{"compound": "Ti on Si's site with added H near the interface of nitrided SiO2 on the polar faces of 4H-SiC", "system": "nitrided SiO2/4H-SiC interface 1 (Si face, (0001)), 3.1 Å into the 4H-SiC", "method": "HSE06", "remark": "one site in one model; its depth differs with its charge; not checked against measurements", "binding energy of H (positive for bound) referenced to the H interstitial 4.9 Å deep in 4H-SiC, E_F at the valence-band maximum of 4H-SiC [eV]": 1.67, "dissociation energy to interstitial H 4.9 Å inside the 4H-SiC, Fermi level at the middle of the 4H-SiC band gap [eV]": 1.89, "energy to release H into an interstitial site 4.9 Å into 4H-SiC, Fermi level at the 4H-SiC conduction-band minimum [eV]": 2.01}